Computed values

[r2SCAN+rVV10] triclinic C17H10FN3O2 (P-1, No. 2): effective mass of electrons = 8.80 m₀